According to HSE, wz-ZnO with a cation-site Co concentration of 4.17% (zero stress, one Zn₄₆Co₂O₄₈ special quasirandom structure (SQS)) (remark: the same calculation in r2SCAN+rVV10 missed its lab check) has an ε∞,⊥ of 3.73 and a high-frequency relative permittivity ε∞ along c of 3.79.
According to LDA, (Na, B)-codoped w-ZnO with Na on 8.33% and B on 8.33% of cation sites (zero stress, one Zn₄₀Na₄B₄O₄₈ special quasirandom structure (SQS)) (remark: the same calculation in r2SCAN+rVV10 missed its lab check) has an ε∞,⊥ of 4.49 and a high-frequency relative permittivity ε∞ along c of 4.56.